[HSE] interstitial H in amorphous In-Ga-Sn oxide (In:Ga:Sn = 4:1:1), 155-atom sample no. 4 (remark: a learned potential made the glass; the activation energy is too high, to judge by measurements on In-Ga-Zn oxides): long-range migration barrier from the lowest-energy site, charge state +1 = 1.61 eV
[HISS] a-In-W-Zn-O (In:W:Zn = 3:1:2) containing an H_i defect, model 6 (155 atoms/cell) (remark: a learned potential made the glass; the activation energy is too high, to judge by measurements on In-Ga-Zn oxides): long-range migration barrier from the lowest-energy site, charge state +1 = 1.35 eV
[HISS] H interstitial in amorphous SnO2, averaged over samples (remark: a learned potential made the glass; the activation energy is too high, to judge by measurements on In-Ga-Zn oxides): long-range migration barrier from the lowest-energy site, charge state +1 = 1.41 eV
[r²SCAN] amorphous indium titanium oxide (In:Ti = 5:1 in atomic ratio) with interstitial hydrogen, averaged over samples (remark: a learned potential made the glass; the activation energy is too high, to judge by measurements on In-Ga-Zn oxides): long-range migration barrier from the lowest-energy site, charge state +1 = 1.33 eV